formula & case & functional & remark & l = 0 component of the spin population in the atom's PAW augmentation sphere [electrons] & p-projected spin density integrated over the atomic PAW sphere [electrons] & net spin of d character in the atom's projector augmented-wave sphere [electrons] \\
\hline
non-crystalline InGaZnO$_{4}$ & In atom (neighbours O at 2.13, 2.18, 2.20 and 2.33 Å; nearest metal Zn at 3.07 Å; 2.33 Å from the defect) with the most spin in its sphere at an O vacancy with one H 2.5 Å away (charge 0; as H on metal; the missing O was bonded to 2 In and 2 Zn; the metals nearest to the vacant site are In at 2.3 Å, Zn at 2.4 Å, Zn at 2.4 Å, In at 2.8 Å and Zn at 2.9 Å) & LAK on r²SCAN geometries & a learned potential made the glass; it may ionize in a larger cell; this form is never the stable one in HSE06 & 0.177 & 0.031 & 0.004 \\